[r²SCAN] LiCuMn5Te8 (No. 111), anion: Te: hydrolysis reaction energy ΔE for H2Te generation = -0.01 eV per H₂O